Calculated properties

When TiPt3Sb5 (No. 4) is calculated with r2SCAN+rVV10, the density is 10.31 g/cm³, the energy above competing phases is 136 meV/atom, the cohesive energy is 4.65 eV/atom and the states at Fermi level is 0.05 per eV per atom.
When CaZrO (No. 129) is calculated with r²SCAN, the density is 4.66 g/cm³, the energy above competing phases is 189 meV/atom, the cohesive energy is 5.49 eV/atom and the states at Fermi level is 0.51 per eV per atom.
When the (10-10) surface of Ba2MgIrO6 (P63mc) is calculated with r²SCAN, the surface energy is 0.84 J/m².
When Fe4Al4Ge (No. 83) is calculated with r²SCAN, the net magnetic moment is 0.00 μB per atom.
When chalcopyrite ZnSiN2 is calculated with r²SCAN, the shear modulus is 128 GPa and the Young's modulus is 321 GPa.
We ran r²SCAN on the (103) surface of MnCu2 (I4/mmm) and found that its work function is 4.36 eV.
We ran r²SCAN on V3BC2 (No. 5) (no spin) and found that its density is 5.57 g/cm³, its cohesive energy is 6.57 eV/atom and its states at Fermi level is 0.445 per eV per atom.
When InAlSn (No. 129) is calculated with r²SCAN, the density is 5.63 g/cm³, the energy above competing phases is 151 meV/atom, the cohesive energy is 2.93 eV/atom and the states at Fermi level is 0.33 per eV per atom.
We ran r2SCAN+rVV10 on Sc(AsF6)F2 (No. 2) and found that its formation energy is -3.06 eV per atom.
We ran r²SCAN on Y3SiH4 (No. 123) and found that its mass that the first step gives off as H2 is 0.45 %.
When BiMoSbSe5 (P1) is calculated with r2SCAN+rVV10, the density is 6.22 g/cm³, the energy above competing phases is 61 meV/atom and the cohesive energy is 3.56 eV/atom.
When MgBe2As2 (No. 164) is calculated with HSE06, the calculated least direct gap is 3.15 eV.
We ran r²SCAN on LaGa3O3 (No. 2) and found that its formation energy is -2.05 eV per atom.
We ran r2SCAN+rVV10 on a (1 0 0)-oriented surface of Cs4Pt(N3)2 (No. 122) and found that its surface energy is 0.27 J/m².
When a (1 1 0)-oriented surface of Pb2Ta2O7 (No. 46) is calculated with r²SCAN, the surface energy is 0.84 J/m².
We ran r²SCAN on HfMn3Rh4 (No. 229) and found that its density is 10.58 g/cm³, its energy above competing phases is 9 meV/atom, its cohesive energy is 5.38 eV/atom and its states at Fermi level is 0.49 per eV per atom.